r²SCAN+rVV10 predicts that CsNaPH (space group #156) has a highest phonon frequency of 2255 cm-1, a highest longitudinal phonon frequency at gamma of 2244 cm-1, a mean phonon frequency of 339 cm-1, a Debye temperature of the mean phonon frequency of 651 K, a widest phonon gap of 1786 cm-1 and a zero point energy of 63.1 meV/atom. r²SCAN+U predicts that Mg6ZnVO8 (space group #123) has a rms displacement along one axis at 298 K (Mg) of 0.065 Å, a rms displacement along one axis at 298 K (Zn) of 0.068 Å, a rms displacement along one axis at 298 K (V) of 0.054 Å and a rms displacement along one axis at 298 K (O) of 0.065 Å. Experimentally, PbO2 (Pbcn) has a formation enthalpy of -63.2 kcal/mol (α, 298 K). DFT (r2SCAN) predicts that alpha-PbO2 (space group #60) has a formation energy of -1.0 eV per atom. r²SCAN+rVV10 gives ZnSnSbP (space group #24) (at a temperature of 600 K) a lattice thermal conductivity (a) of 5.7 W/(m K), a lattice thermal conductivity (b) of 6.4 W/(m K) and a lattice thermal conductivity (c) of 4.8 W/(m K). DFT (r2SCAN) gives MgPdAu2 (space group #123) a resistivity rise at 300 K of 0.35 % per K, a resistivity at 77 K of 0.94 μΩ cm, a resistivity of 8nm wire along best of three axes at 300 K of 22 μΩ cm, a current weighted mean free path at 300 K of 37 nm, a Drude lifetime at 300 K of 32 fs and an electronic thermal conductivity by Wiedemann Franz at 300 K of 150 W/(m K). HSE06 + spin-orbit coupling predicts that holes in SrZrSe3 (space group #62) has a Seebeck coefficient at 300 K (doping 1e+18 per cm³) of 384 μV/K, a Seebeck coefficient at 300 K (doping 1e+19 per cm³) of 197 μV/K, a Seebeck coefficient at 300 K (doping 1e+20 per cm³) of 67 μV/K and a Seebeck coefficient at 300 K (doping 1e+21 per cm³) of 24 μV/K. DFT (r2SCAN) gives Li4TiO4 (space group #63) a mean on site force constant (Li) of 83 N/m, a mean on site force constant (Ti) of 579 N/m and a mean on site force constant (O) of 209 N/m. DFT (r2SCAN) predicts that Tl3PO4 (space group #173) has a calculated band gap of 3.0 eV.